Calculated properties

monoclinic Na2ScAsS4 [P2/m, No. 10] was studied in DFT-HSE06, where its me* equals 0.29 m_0.
Within PET-MAD-S 1.6 (machine-learned potential), tetragonal MgAg2GeSe4 [I-4, No. 82] (under uniaxial strain of -0.8% in the [100] direction) (remark: without LO-TO splitting) is found to have a maximum zone-center phonon frequency (no LO-TO splitting) of 285 cm-1.
Within DFT-r2SCAN, monoclinic Ra3Sr3S5O [Cm, No. 8] (remark: doubtful) is found to have a me* of 0.46 m_0.
Within DFT-PBEsol, hexagonal Ru2Pt [P-62m, No. 189] (using the Ru2Ni cell parameters) is found to have a density of states within about 0.2 eV of the Fermi energy of 1.017 states/eV per atom, a polarization-averaged intraband plasma energy of 6.348 eV, a ħω_p,c of 6.731 eV, a ⟨ρλ⟩ (orientational average) of 5.659 10⁻¹⁶ Ω m², an ab-plane ρ × λ of 6.716 10⁻¹⁶ Ω m² and a c-axis resistivity–mean free path product of 4.305 10⁻¹⁶ Ω m².